DFT results

Within HSE06, the magnesium–fluorine complex (Mg_Hf–F_O) in hafnium(IV) oxide in Pca21, No. 29 (charge 0, spin 1/2, on the O site with 3 Hf at a mean 2.10 Å, about C1 symmetry, nucleus: F with 2 Hf at 2.10 to 2.22 Å and 1 Mg at 2.33 Å, part of the defect, 3.06 Å from the atom with the most spin) (remark: this charge is never the stable one; the electron may be partly the host's own; in a test radical the isotropic part was over 25% off the all-electron value) is found to have an a_iso(¹⁹F) of -1.29 MHz and an anisotropic ¹⁹F hyperfine constant b (A∥ = a + 2b) of 3.92 MHz. The fluorine–fluorine complex (F_i–F_O) in monoclinic zirconium(IV) oxide (charge -1, spin 1/2, on the O site with 3 Zr at a mean 2.09 Å, about C1 symmetry, nucleus: F with 3 Zr at 2.24 to 2.52 Å, 1 F at 2.27 Å and 4 O at 2.36 to 2.54 Å, part of the defect, 2.52 Å from the atom with the most spin) was studied in PBEsol on HSE06 geometries (remark: in a test radical the isotropic part was over 25% off the all-electron value), where its a_iso(¹⁹F) equals 49.0 MHz and its anisotropic ¹⁹F hyperfine constant b (A∥ = a + 2b) equals 6.45 MHz.